Simulation summary

OsHCl$_6$ in C2/m, #12, Mn-on-Os substitution, substituted fraction x = 1/4 by rVV10 → total spin moment per cell 0.974 μB, largest local magnetic moment (spin contribution) 2.570 μB
A15 Mo$_3$Sn, Mn-on-Mo substitution, substituted fraction x = 1/24 by PBEsol (remark: doubtful) → total spin moment per cell 1.802 μB
Mg2AgGaSe4 in I-42m, Pt substituting for Ag, 1 in 8 by HLE17 → total spin moment per cell 0.996 μB, largest local magnetic moment (spin contribution) 0.558 μB
In2Si2O7 in C2/m, Ga substituting for Si, 1 in 8 by PBEsol → total spin moment per cell 1 μB, largest local magnetic moment (spin contribution) 0.323 μB
NbOCl$_2$Br in C2, #5, Te-on-Br substitution, substituted fraction x = 1/6 by PBEsol → total spin moment per cell 1 μB, largest local magnetic moment (spin contribution) 0.906 μB
SrCuO$_6$I in P312, #149, neutral H at an interstitial site, 27-atom supercell by MGGAC → total spin moment per cell 5.005 μB, largest local magnetic moment (spin contribution) 1.043 μB
inverse Heusler Mn2CoGe in F-43m, Pb substituting for Ge, 1 in 8 by r²SCAN → total spin moment per cell 71.63 μB, largest local magnetic moment (spin contribution) 3.847 μB
c-BAs, Fe-on-B substitution, substituted fraction x = 1/27 by PBEsol+SOC → total spin moment per cell 1 μB, largest local magnetic moment (spin contribution) 0.908 μB, maximum absolute m$_{orb}$ over all atomic sites 0.044 μB
chalcopyrite CuGaTe$_2$, Mo-on-Ga substitution, substituted fraction x = 1/10 by PBEsol → total spin moment per cell 1 μB, largest local magnetic moment (spin contribution) 0.683 μB
MgZn$_2$S$_2$Se in Cm, #8, neutral Mg vacancy, 36-atom supercell by LDA (remark: doubtful: the moment doesn't fit the electron count, so bands are partly filled on this k-mesh) → total spin moment per cell 1.465 μB, largest local magnetic moment (spin contribution) 0.362 μB
ScIn3GaN5 in R3m, neutral N vacancy (next to 1 Ga and 3 In), 30-atom cell by r²SCAN (remark: doubtful) → total spin moment per cell 0.125 μB, largest local magnetic moment (spin contribution) 0.014 μB
MgHf$_2$O$_5$ in Cmc2$_1$, #36, neutral H at an interstitial site, 32-atom supercell by HLE17 → total spin moment per cell 1 μB, largest local magnetic moment (spin contribution) 0.309 μB